At the DFT (PBEsol) level, ZnNiYSi2(100) surface in I-4m2, #119 (7.8 Å film) shows a surface energy γ of 1.76 J/m².
According to DFT-LDA, A-La2O3(10-11) surface (11.8 Å film) (remark: doubtful: it includes the strain energy of another functional's geometry) has a surface energy γ of 1.45 J/m².
According to DFT (r2SCAN), PdV5(100) surface in C2/m, #12 (8.9 Å film) has an electronic density of states near the Fermi level (within about 0.2 eV) of 0.973 states/eV per atom.
At the hybrid DFT (HSE06) level, Au2YMg(10-10) surface in P6_3/mmc, #194 (12.0 Å film) shows an E_vac − EF of 3.57 eV.